Relaxed structures from a DFT study of the gas-phase protolysis TiBr4 + CH3CH2OH → Ti(CH3CH2O)Br3 + HBr

They can include metastable forms and fragments. Learned potentials proposed many of the starting structures.

A free molecule (3 Br, 2 C, 5 H, 1 O and 1 Ti atoms, singlet), relaxed in ωB97X-D3(BJ):
12
pbc="F F F"
Ti -0.683 1.877 -0.413
Br 0.695 1.839 -2.291
Br 0.026 3.535 1.063
Br -2.901 2.217 -1.047
C 0.908 -1.513 -0.108
H 1.193 -2.516 0.246
H 0.539 -1.597 -1.141
H 1.804 -0.874 -0.11
C -0.161 -0.936 0.799
H -1.071 -1.558 0.805
H 0.195 -0.833 1.837
O -0.545 0.359 0.36

The reactants' complex (4 Br, 2 C, 6 H, 1 O and 1 Ti atoms, singlet), relaxed in ωB97X-D3(BJ):
14
pbc="F F F"
Ti 0.009 1.254 1.882
Br 0.271 2.399 3.89
Br -1.508 2.819 0.94
Br -0.868 -0.729 2.753
Br 2.277 1.115 1.314
C 0.189 -1.004 -2.058
H 0.486 -2.015 -2.377
H 0.95 -0.289 -2.406
H -0.768 -0.766 -2.55
C 0.061 -0.962 -0.549
H -0.686 -1.677 -0.17
H 1.018 -1.172 -0.055
O -0.304 0.363 -0.103
H -1.128 0.663 -0.511
